DFT results

We ran r2SCAN+rVV10 on a shorted FeCAP made of (001)-oriented Pca21 HfO2 and Cu(111) electrodes (8 cation planes thick, fcc Cu strained to fit the film, abrupt single-domain model, polarization counted from cubic fluorite, planes counted from the interface that the polarization points away from) (remark: not checked against measurements; the electrode is strained by up to 5.3%) and found that its mean cation Bader charge in cation plane 1 is 2.58 e, its mean cation Bader charge in cation plane 2 is 2.67 e, its mean cation Bader charge in cation plane 3 is 2.66 e, its mean cation Bader charge in cation plane 4 is 2.67 e, its mean cation Bader charge in cation plane 5 is 2.67 e and its mean cation Bader charge in cation plane 6 is 2.67 e.